DFT results

TaW2S4Se2 (Cm), sheet, 1 layer; DFT-LDA; density of electronic states g(E) within roughly 0.2 eV on either side of the Fermi level: 0.358 states/eV per atom